When In incorporated on the Sn sublattice in monoclinic YSnI5 (space group C2/m) is calculated with the study of a defect (r2SCAN+rVV10, against HSE06's band edges), the defect formation energy E_f (EF at midgap, most favorable chemical potentials) is 0.20 eV.

We ran r2SCAN on trigonal MgNb2O6 (space group P3) and found that its B0 is 137 GPa.

When the (100) surface of Be4TeSe3 (space group Pmm2) is calculated with r2SCAN+rVV10, the specific surface energy is 0.63 J/m2.

We ran r2SCAN+rVV10 on monoclinic CsTe4 (space group P21/c) and found that its cell volume per atom is 40.9 A^3/atom.

When tetragonal FrLi3Al8Sb4Te8 (space group I-4m2) is calculated with r2SCAN+D4, the B0 is 37 GPa.

When monoclinic Cu2Al2Si5Se10 (space group C2) is calculated with HSE06, the computed lowest direct bandgap is 2.12 eV and the computed Eg (with SOC) is 2.05 eV.

We ran r2SCAN on Cs2La2Ti3O10 (space group P21/c) and found that its crystallographic density Dx is 5.67 g/cm3 and its cohesive energy per atom is 6.33 eV/atom.

When monoclinic Lu2Mo3O12 (space group C2/c) is calculated with r2SCAN, the crystallographic density Dx is 6.29 g/cm3, the formation energy ΔEcp relative to the most competing phases is 8 meV/atom and the cohesive energy per atom is 6.20 eV/atom.

We ran r2SCAN+rVV10 on tetragonal CsNaHf2Ta32Bi4 (space group P4mm) and found that its E_f is -0.02 eV/atom.

When Cd3TeSe2 (space group Imm2) is calculated with HSE06, the computed Eg is 1.30 eV.

We ran derived from HSE06, and from the study of doping limits (r2SCAN, against HSE06's band edges) on LiAlSi2As4 (space group I-4) and found that its energy difference between the n-type and p-type doping limits is 0.77 eV.

We ran HSE06 on hexagonal AlVN2 (space group P63/mmc) and found that its computed lowest direct bandgap is 1.83 eV.

When the (001) face of monoclinic K2Na2Bi2Si2O7(CO3)2 (space group C2) (against: Si) is calculated with HSE06, as a correction to r2SCAN+rVV10, the ionisation energy calculated with HSE06 is 5.35 eV and the EA (HSE06) is 0.52 eV.

We ran r2SCAN+rVV10 on the (111) surface of As2P2S7 (space group P21/c) and found that its specific surface energy is 0.16 J/m2.

We ran r2SCAN on tetragonal Ti2MnCu2Zn2 (space group I4/mmm) and found that its cell volume per atom is 13.4 A^3/atom.

We ran r2SCAN+rVV10 on rhombohedral YBiTe3 (space group R3m) and found that its cell volume per atom is 34.5 A^3/atom.